Computed values

| formula | symmetry | functional | least vertical distance from the electrons' band to the next, near its edge, in HSE06, up to 5 eV [eV] |
|---|---|---|---|
| YSc3O6 | #11 | HSE06 hybrid DFT | 0.90 |
| TaAsO4 | #52 | HSE06 hybrid DFT | 0.00 |